## Mg5ZnO6 in C2/m
G0W0 with the Bethe-Salpeter equation (from r²SCAN) results
G0W0-BSE energy of the first direct exciton: 6.57 eV
computed electron–hole binding energy counted in the optical gap E$_{opt}$: 0.65 eV

## BaMg2O3 in Immm
G0W0 with the Bethe-Salpeter equation (from r²SCAN) results
G0W0-BSE energy of the first direct exciton: 5.28 eV